Simulation summary

Task: estimate the GGA-PBEsol result for WNb3Si3Ge (space group Pm).
Answer: density ρ 8.215 g cm⁻³, mean nearest-neighbour distance 2.583 angstrom, unit-cell edge length a 5.475 angstrom, unit cell dimension b 2.948 angstrom, lattice constant c 7.759 angstrom and β (conventional cell) 90.14 °